Q: What does perturbation theory (r2SCAN) give for monoclinic RbZnSO4Cl [P21/c]?
A: The optical dielectric constant (AMSET input) is 2.4.

Task: estimate the perturbation theory (r2SCAN) result for orthorhombic InKBr4 [Pnna].
Answer: optical dielectric constant (AMSET input) 3.0

Q: What does perturbation theory (r2SCAN) give for CdBe4Te5 [I-4m2]?
A: The optical dielectric constant (AMSET input) is 7.1.

Task: estimate the perturbation theory (r2SCAN) result for alpha-TaBiO4.
Answer: optical dielectric constant (AMSET input) 5.4

Q: What does perturbation theory (r2SCAN) give for kesterite-type ZnAg2GeS4 (temperature: 900, bands: hse06, carriers: electrons, doping: 19)?
A: The optical dielectric constant (AMSET input) is 6.5.

Task: estimate the perturbation theory (r2SCAN) result for SiS2 [P21/c].
Answer: optical dielectric constant (AMSET input) 4.4

Task: estimate the perturbation theory (r2SCAN) result for orthorhombic CrRb2O4 [Pnma].
Answer: optical dielectric constant (AMSET input) 2.7

Task: estimate the perturbation theory (r2SCAN) result for tetragonal SnIn2ZnP4 [I-4] (temperature: 600, bands: hse06, carriers: electrons, doping: 19).
Answer: optical dielectric constant (AMSET input) 10.1

Q: What does perturbation theory (r2SCAN) give for orthorhombic CaYO4B [Pnma]?
A: The optical dielectric constant (AMSET input) is 3.1.

Q: What does perturbation theory (r2SCAN) give for monoclinic Cu2TeSe3 [Cc]?
A: The optical dielectric constant (AMSET input) is 15.4.

Q: What does perturbation theory (r2SCAN) give for tetragonal SnGaAgSe4 [I-4]?
A: The optical dielectric constant (AMSET input) is 7.7.

Q: What does perturbation theory (r2SCAN) give for ZnBe2S3 [Fdd2]?
A: The optical dielectric constant (AMSET input) is 5.2.

Q: What does perturbation theory (r2SCAN) give for monoclinic ZnCu2SiSe2S2 [C2]?
A: The optical dielectric constant (AMSET input) is 7.5.

Task: estimate the perturbation theory (r2SCAN) result for monoclinic Sc2GeTe4 [C2/m].
Answer: optical dielectric constant (AMSET input) 15.2

Q: What does perturbation theory (r2SCAN) give for pyrite-type CdSe2 [Pa-3]?
A: The optical dielectric constant (AMSET input) is 8.8.

Task: estimate the perturbation theory (r2SCAN) result for YVNi2Sn2 [R3m].
Answer: optical dielectric constant (AMSET input) 25.8